Simulation summary

a-InGaZnO (In:Ga:Zn = 2:1:3), O atom (bonded to 4 Zn; 3.29 Å from the defect) at an O vacancy (charge +2; the missing O was bonded to 2 In and 2 Zn; nearest metals Zn at 1.8 Å, In at 2.6 Å, Zn at 2.6 Å, In at 2.7 Å and In at 3.4 Å) by LAK on r²SCAN geometries (remark: such values missed their lab check; a learned potential made the glass; includes a lasting rearrangement of the glass) => ¹⁷O quadrupole coupling constant (C_Q) 2.72 MHz
a-InGaZnO (In:Ga:Zn = 10:1:1), O atom (bonded to 4 In at 2.14 to 2.31 Å), melt-quench model no. 5, without defects by r²SCAN with semicore states (remark: such values missed their lab check; a learned potential made the glass) => ¹⁷O quadrupole coupling constant (C_Q) 2.74 MHz
a-InGaZnO (In:Ga:Zn = 4:1:1), O atom (bonded to 3 In and 1 Zn; 3.91 Å from the defect) at an O vacancy with one H 2.5 Å away (charge -1; as H on metal; the missing O was bonded to 4 In; the metals nearest to the vacant site are In at 1.9 Å, In at 2.0 Å, In at 2.0 Å, In at 2.4 Å and In at 3.7 Å) by HSE06 on r²SCAN geometries (remark: such values missed their lab check; a learned potential made the glass; the structure isn't a minimum in HSE06; it may ionize in a larger cell; metals trap two of the electrons, and in HSE06 such forms are almost never as stable as charge +1; includes a lasting rearrangement of the glass) => ¹⁷O quadrupole coupling constant (C_Q) 2.46 MHz
amorphous InZnO_x (In/Zn = 1/1), O atom (bonded to 4 In; 2.95 Å from the defect) at an O vacancy holding two H (charge +2; as one H on metal and a hydroxyl; the missing O was bonded to 2 In and 2 Zn; nearest metals Zn at 1.9 Å, In at 2.1 Å, Zn at 2.6 Å, In at 3.0 Å and In at 3.6 Å) by LAK on r²SCAN geometries (remark: such values missed their lab check; a learned potential made the glass; the sign means little, as η is near 1) => ¹⁷O quadrupole coupling constant (C_Q) 1.89 MHz